First-principles data

Crystal  Symmetry  System  Theory  Result  observed
La3Ga  Pm-3m  -  r2SCANh  total magnetic moment per atom 0.0 μB/atom  -
LuAg$_4$Zn$_2$  No. 139  -  DFT-r2SCAN  density ρ 9.86 g/cc; ΔE vs. competing phases 52 meV per atom; cohesive energy (E$_{coh}$) 2.82 eV/atom; DOS at the Fermi level 0.47 per eV per atom  -
NaBiF6  R-3, no. 148  -  DFT-HSE06  calculated E$_g$^dir 5.39 eV  -
CsRbCl2  Fm-3m  -  DFT-r2SCAN  volume per atom 33 Å³/atom  -
Na$_2$SnO$_2$  No. 19  gap: G0W0  the Bethe-Salpeter equation (on r2SCAN's bands)  Bethe-Salpeter binding energy E$_b$ of the first singlet exciton 0.604 eV; first bright exciton energy above S$_1$ 0.000 meV; energy difference ΔE between the first non-dark singlet state and the lowest singlet state 0.000 meV; total oscillator strength per unit volume of the lowest-energy bright exciton 2.81 per nm³; oscillator strength of the first bright exciton along its strongest polarization direction 8.4 per nm³; ΔE$_{ST}$ 573.6 meV  -
InSiHS  P21/m  -  DFT-r2SCAN  r2SCAN-calculated ε$_{inf}$ 5.76  -
TiNb2Ge  P42/mmc  -  DFT-r2SCAN  density ρ 7.60 g/cc; ΔE vs. competing phases 113 meV per atom; cohesive energy (E$_{coh}$) 5.71 eV/atom; DOS at the Fermi level 1.22 per eV per atom  -
LaBi$_2$O$_4$I  No. 123  -  DFT-HSE06  calculated E$_g$^dir 2.49 eV; calculated band gap including spin-orbit coupling 1.63 eV  -
B1 PbSe  -  -  DFT-r2SCAN  high-frequency dielectric constant 17.58  electronic permittivity = 22.9 (298 K)
NbSeCl  P-3m1  -  r2SCAN+rVV10  total magnetic moment per atom 0.0 μB/atom  -
RbScSn$_2$O$_6$  No. 12  -  r2SCAN+rVV10  volume per atom 15 Å³/atom  -
Zr$_6$ReTe$_2$  No. 189  -  anisotropic Eliashberg theory in PBEsol  T$_c$ (aniso. Eliashberg) 6.0 K  -
RuOsGe3  Pnc2  -  r2SCAN+rVV10  lowest zone-center optical phonon frequency 60 cm-1; top of the phonon spectrum at Γ with the LO–TO correction applied 347 cm-1; average polar-mode frequency ⟨ω⟩ 85 cm-1  -
Cs2LiTlF6  Fm-3m  -  PBEsol, of the electrons alone, at long wavelengths  refractive index 1.633; n$_{max}$ − n$_{min}$ 0.000  -
Au4TlPbSb2  Pm  -  DFT-PBEsol  calculated E$_g$ 0.0 eV  -
Rb$_2$HfI$_4$Br$_2$  No. 139  -  DFT-r2SCAN  volume per atom 41 Å³/atom  -
In$_2$BN  No. 28  -  r2SCAN+rVV10  density ρ 5.47 g/cc; ΔE vs. competing phases 72 meV per atom; cohesive energy (E$_{coh}$) 4.73 eV/atom; DOS at the Fermi level 0.24 per eV per atom  -
LiVP  No. 129  -  DFT-PBEsol  volume per atom 14 Å³/atom  -
ordered TlI$_{0.5}$Cl$_{0.5}$  No. 225  temperature: 300  self-consistent phonons (a learned potential corrected by r2SCAN+rVV10, on DFT's structure as the potential relaxed it when warm)  onset temperature of phonon stability (SCPH, ML potential corrected to r²SCAN) 0.0 K  -
Zr$_2$Pd  No. 140  wavelength: 633, thickness: 10  DFT-PBEsol  plasma energy (minimum over polarisation directions) 3.16 eV; reflectivity R(λ = 633 nm) 67 %; negative of the ratio of the real to the imaginary part of the permittivity at 633 nm 0.49; CIE 1976 lightness (L*) 82; CIE a* 4; b* color value (+ yellow, − blue) 4  -
LiLuPb  No. 186  -  DFT-r2SCAN  volume per atom 23 Å³/atom  -
Ba$_2$GeP$_2$  No. 14  -  r2SCAN+rVV10  total magnetic moment per atom 0.0 μB/atom  -
LaVO4  P21/c  -  G₀W₀@r2SCAN, before the exciton  one-shot GW bandgap before subtracting the exciton binding energy 5.71 eV  -
CrSeI  No. 216  -  DFT-r2SCAN  electron effective mass for density of states calculations 0.69 m₀; lightest principal electron mass 0.57 m₀; heaviest principal electron mass 0.57 m₀; CB to CB+1 separation ΔE at the CBM k-point 0.37 eV; m*$_{DOS}$,h 8.65 m₀; minimum eigenvalue of the hole effective-mass tensor 3.61 m₀  -
TlPbCl$_3$  No. 63  -  r2SCAN+rVV10  lowest zone-center optical phonon frequency 23 cm-1; top of the phonon spectrum at Γ with the LO–TO correction applied 233 cm-1; average polar-mode frequency ⟨ω⟩ 68 cm-1  -
K2Li(SCN)3  Pna21  -  DFT-HSE06  calculated E$_g$ 5.7 eV  -
PtAu$_2$  No. 139  -  DFT-r2SCAN  logarithmic average phonon frequency ω$_{log}$ in r2SCAN 8.7 meV; electron–phonon coupling constant times mean square phonon energy 22 meV²  -
TeSe  No. 1  -  r2SCAN with independent particles and G0W0's gap  independent-particle electronic dielectric constant 16.94; polarization anisotropy of the absorption onset 0.25 eV; maximum theoretical power conversion efficiency (PCE) of a solar absorber layer 500 nm thick 28.9 %  -
TaVH4  P3m1  -  DFT-r2SCAN  calculated E$_g$ 0.0 eV  -
TaNS  No. 59  -  r2SCAN+D4  volume per atom 18 Å³/atom  -
HfAuAl  No. 62  -  a learned potential, Reuss's bound at 300 K, on a structure that the potential relaxed and DFT didn't  MLIP-predicted bulk modulus (Reuss average) at 300 K 142.6 GPa  -
NbB$_2$  No. 166  -  PBEsol, at 300 K with vibrations  finite-temperature volume V at 300 K (DFT-PBEsol, vibrations included) 9.61 Å³/atom  -